Simulation summary

| compound | symmetry | case | theory | remark | substitution energy E_sub [eV] |
|---|---|---|---|---|---|
| Zr6AlTe2 | P31m | P substituting for Te, 1 in 6 | r²SCAN | - | -1.10 |
| β-Ti₃Au | Pm3̄n, no. 223 | Ta_Ti center, 1 in every 24 substituted | SOGGA | doubtful: it includes the strain energy of another functional's geometry | 0.28 |